When monoclinic P21/c ZrO2 doped with 6.25% Sn on the cation sites (-2% biaxial strain relative to the polar phase's (001) plane, lowest-energy orientation for this phase, one Zr30Sn2O64 SQS cell) is calculated with r2SCAN+rVV10, the β is 97.7 degrees, the cell volume divided by the number of cation sites is 34.04 Å3 and the average in-plane stress (positive = tensile, negative = compressive) is -9.0 GPa.
When Y/Mo co-substituted ZrO2 (monoclinic, P21/c) with cation fractions of 6.25% and 3.12%, respectively (0 GPa, Zr29Y2MoO64 quasirandom supercell, single configuration) is calculated with r2SCAN+rVV10, the β is 99.0 degrees and the cell volume divided by the number of cation sites is 35.20 Å3.